Computed values

Al2In3As3Sb2 [R3m] was studied in PBEsol (remark: without LO-TO splitting), where its highest phonon wavenumber at q = 0 (without LO–TO splitting) equals 352 cm⁻¹. Within HSE06, α-WO3 [P4/nmm] (+4.5% shear, axes [001] and [110]) (remark: without LO-TO splitting) is found to have a highest phonon wavenumber at q = 0 (without LO–TO splitting) of 1078 cm⁻¹. Within PET-OMAD-S (machine-learned potential), In5P4Sb [I-4m2] (remark: without LO-TO splitting) is found to have a highest phonon wavenumber at q = 0 (without LO–TO splitting) of 314 cm⁻¹. Within r²SCAN, Al2GaZr [I4/mmm] (P = 15 GPa) (remark: without LO-TO splitting) is found to have a highest phonon wavenumber at q = 0 (without LO–TO splitting) of 363 cm⁻¹. Within r²SCAN, ordered Rb0.5Li0.5F [Cmcm] (remark: without LO-TO splitting) is found to have a highest phonon wavenumber at q = 0 (without LO–TO splitting) of 521 cm⁻¹. Within SevenNet-l3i5+D3(BJ) (machine-learned potential), NbSe2Br2 [P-1] (remark: without LO-TO splitting) is found to have a highest phonon wavenumber at q = 0 (without LO–TO splitting) of 338 cm⁻¹. NiPSe3 [C2/m] (+3.6% (001) biaxial strain, out-of-plane dimension fixed) was studied in rVV10 (remark: not the ground state; without LO-TO splitting), where its highest phonon wavenumber at q = 0 (without LO–TO splitting) equals 440 cm⁻¹. Within r²SCAN, Mg2HgBeSe4 [R3m] (cell parameters taken from BeHgMg2S4) (remark: without LO-TO splitting) is found to have a highest phonon wavenumber at q = 0 (without LO–TO splitting) of 579 cm⁻¹. ZrYF6 [Fm-3m] (uniaxial strain ∥ [110]: +1.5%) was studied in vdW-DF-cx (remark: without LO-TO splitting), where its highest phonon wavenumber at q = 0 (without LO–TO splitting) equals 548 cm⁻¹. MgCaAsCl [R-3m] (P = 3 GPa) was studied in HSE06+D3 (remark: without LO-TO splitting), where its highest phonon wavenumber at q = 0 (without LO–TO splitting) equals 316 cm⁻¹. Within LDA, B2PAs [P-4m2] (P = 16 GPa) (remark: without LO-TO splitting) is found to have a highest phonon wavenumber at q = 0 (without LO–TO splitting) of 840 cm⁻¹. Within PET-OMat-S (machine-learned potential), Al3Ga4N7 [R3m] (cell parameters taken from Sc4Al3N7) (remark: without LO-TO splitting) is found to have a highest phonon wavenumber at q = 0 (without LO–TO splitting) of 638 cm⁻¹. Within PBEsol, Li3SeF [Pm-3m] (remark: without LO-TO splitting) is found to have a highest phonon wavenumber at q = 0 (without LO–TO splitting) of 429 cm⁻¹. Pt3Ir5 [P4/mmm] (P = 5 GPa) was studied in PET-MAD-S 1.6 (machine-learned potential) (remark: without LO-TO splitting), where its highest phonon wavenumber at q = 0 (without LO–TO splitting) equals 210 cm⁻¹. BaAs2N [C2/m] was studied in r²SCAN (remark: without LO-TO splitting), where its highest phonon wavenumber at q = 0 (without LO–TO splitting) equals 764 cm⁻¹. In the lab, GeO2 (P42/mnm) shows a highest zone-centre phonon of 870 cm⁻¹ (rutile, single crystal, B2g, Raman). argutite (GeO2) was studied in PBEsol (remark: without LO-TO splitting), where its highest phonon wavenumber at q = 0 (without LO–TO splitting) equals 817 cm⁻¹. TaSi2 [Cmcm] was studied in PET-OMat-S (machine-learned potential) (remark: without LO-TO splitting), where its highest phonon wavenumber at q = 0 (without LO–TO splitting) equals 412 cm⁻¹. ordered SnSe0.5Te0.5 [R-3m] (cell parameters taken from Pb2SeTe) was studied in PET-OMat-S (machine-learned potential) (remark: without LO-TO splitting), where its highest phonon wavenumber at q = 0 (without LO–TO splitting) equals 131 cm⁻¹. Within r²SCAN, Ti2Fe3P2 [R3m] (on the lattice of Ti2Ru3P2) (remark: without LO-TO splitting) is found to have a highest phonon wavenumber at q = 0 (without LO–TO splitting) of 302 cm⁻¹. Within MACE-MPA-0 (machine-learned potential), Co3CuAl2 [P4mm] (-3% biaxial strain in the (001) plane) (remark: without LO-TO splitting) is found to have a highest phonon wavenumber at q = 0 (without LO–TO splitting) of 285 cm⁻¹. AlCdIrTi [F-43m] was studied in PET-MAD-S 1.6 (machine-learned potential) (remark: without LO-TO splitting), where its highest phonon wavenumber at q = 0 (without LO–TO splitting) equals 272 cm⁻¹. Within r²SCAN, NaGeCl3 [R3c] (biaxially strained by +1.5% in the (0001) plane) (remark: without LO-TO splitting) is found to have a highest phonon wavenumber at q = 0 (without LO–TO splitting) of 310 cm⁻¹. Within r²SCAN, SnThK2S4 [P2/m] (remark: without LO-TO splitting) is found to have a highest phonon wavenumber at q = 0 (without LO–TO splitting) of 289 cm⁻¹. Within r²SCAN, NbNa2O3F [I4mm] (remark: without LO-TO splitting) is found to have a highest phonon wavenumber at q = 0 (without LO–TO splitting) of 819 cm⁻¹.